Computed values

When the oxygen vacancy in monoclinic HfO4Zr (Pc) (polar orthorhombic phase, Hf and Zr in alternate (001) planes, charge -1, spin 1/2, on the O site with 2 Hf and 2 Zr at a mean 2.19 Å, about C1 symmetry, nucleus: Zr with 6 O at 2.10 to 2.26 Å, 3.33 Å from the atom with the most spin) is calculated with PBEsol on HSE06 geometries (remark: hardly checked against measurements for such a metal; the orbital term is left out, and may be large; the isotropic part lacks core polarization), the axial ⁹¹Zr hyperfine coupling b (A∥ = a + 2b) is -7.10 MHz.